| formula | system | theory | remark | result |
|---|---|---|---|---|
| CH3O adsorbed on Ir(211) precovered with 1.6 (EtCp) per nm² | 1.82 nm² cell | rev-vdW-DF2 | - | net Bader charge on the adsorbate -0.44 e; work function change on adsorption -0.10 eV; highest harmonic wavenumber of the adsorbate 2985 cm-1 |
| Si2Cl6 adsorbed on Si-terminated CoSi2(111) carrying 3.4 preadsorbed C5H5 per nm² | periodic surface cell of 1.49 square nanometres | rev-vdW-DF2 | the search may have missed a lower arrangement of the layer | net Bader charge on the adsorbate -0.03 e; work function change on adsorption 0.00 eV; highest harmonic wavenumber of the adsorbate 596 cm-1 |
| bare m-ZrO2(-111) with adsorbed SiBr4 | molecularly adsorbed at 0.75 per nm² | r2SCAN+rVV10 | at best metastable, as a reacted form is lower in r2SCAN+rVV10 | net Bader charge on the adsorbate 0.04 e; vacuum level shift on adsorption -0.39 eV |
| octafluorocyclobutane adsorbed on GaN(0001), with NH2 on three in four of the top Ga atoms and NH3 on the rest | molecularly adsorbed at 0.95 per nm² | r2SCAN+rVV10 | the slab has an unscreened polarization field | net Bader charge on the adsorbate -0.03 e; vacuum level shift on adsorption 0.01 eV |
| aniline adsorbed on fluorinated α-Al2O3(0001), with 5.1 terminal F and 5.1 bridging F per nm² | coverage 0.73 per nm², intact | r2SCAN+rVV10 | - | net Bader charge on the adsorbate 0.07 e; vacuum level shift on adsorption -1.40 eV |
| AlH3(N(CH3)3) adsorbed on Al-terminated RuAl(100) precovered with 5.6 Cl per nm² | 1.07 nm² cell | rev-vdW-DF2 | the search may have missed a lower arrangement of the layer | net Bader charge on the adsorbate -0.20 e; work function change on adsorption -1.60 eV; highest harmonic wavenumber of the adsorbate 3066 cm-1 |
| CH3 adsorbed on Ru(0001) precovered with 1.3 dmbd per nm² | 1.59 nm² cell, dmbd: 2,3-dimethylbutadiene | rev-vdW-DF2 | - | net Bader charge on the adsorbate -0.32 e; work function change on adsorption -0.15 eV; highest harmonic wavenumber of the adsorbate 2711 cm-1 |
| CH3CHCH2 adsorbed on an IrSi(011) slab (axes b < a < c), Si-terminated and precovered with 5.1 Cl per nm² | periodic surface cell of 1.57 square nanometres | rev-vdW-DF2 | - | net Bader charge on the adsorbate -0.60 e; work function change on adsorption -0.27 eV; highest harmonic wavenumber of the adsorbate 3026 cm-1 |
| SiHCl3 on fluorinated r-SnO2(110) with terminal and bridging F densities of 4.7 and 4.7 nm⁻² | molecularly adsorbed at 0.78 per nm² | r2SCAN+rVV10 | at best metastable, as a reacted form is lower in r2SCAN+rVV10 | net Bader charge on the adsorbate 0.05 e; vacuum level shift on adsorption -0.38 eV |
| AlCpI adsorbed on Al/Cu-terminated η2-CuAl(001) (axes b < c < a) | - | rev-vdW-DF2 | an adsorbate has partly split | net Bader charge on the adsorbate -0.03 e; work function change on adsorption (one adsorbate per 1.23 nm²) -0.30 eV; highest harmonic wavenumber of the adsorbate 3155 cm-1 |
| Ru(CO)4 adsorbed on Ru/Si-terminated CsCl-type RuSi(110) precovered with 4.1 CO per nm² | periodic surface cell of 0.97 square nanometres | rev-vdW-DF2 | it may split as it lands | net Bader charge on the adsorbate -0.47 e; work function change on adsorption 0.21 eV; highest harmonic wavenumber of the adsorbate 2030 cm-1 |
| CH3-precovered Rh(111) (7.0 CH3 per nm²) with adsorbed RhCl3 | periodic surface cell of 1.01 square nanometres | rev-vdW-DF2 | - | net Bader charge on the adsorbate -0.74 e; work function change on adsorption 1.39 eV; highest harmonic wavenumber of the adsorbate 336 cm-1 |